| Formula | Space group | System | Functional | Remark | Result |
|---|---|---|---|---|---|
| PdFeTeO6 | P42nm, no. 102 | - | r²SCAN | - | E above hull 19 meV/atom; cohesive energy of the solid 4.16 eV atom⁻¹; theoretical density 6.39 g/cm³; formation energy per atom including spin-orbit coupling -1.036 eV atom⁻¹ |
| SrGdYO4 | Pnma | random alloy | r²SCAN | - | atomic volume 14.9 Å3/atom |
| SrLaAgSe2S | Cmcm | N on S's site | HSE06 | further charges may be stable | acceptor ionization energy (−/0) 0.31 eV; (−/0) defect level below the bottom of the conduction band 2.01 eV |
| calcium ferrite-type Al2CaO4(0 0 1) surface | - | O-terminated, with CaO beneath | r²SCAN | - | E_surf 1.65 J/m² |